| Compound | Space group | Case | Theory | Result |
|---|---|---|---|---|
| MnS | R-3m | (0001) in-plane biaxial strain of +1.2% | GGA-PBEsol | (0001) out-of-plane strain -1.109 % |
| CrFeAl₂Ge₂ | P-4m2 | - | PET-OMat-S (machine-learned potential) | atomic volume 15.0 A^3/atom |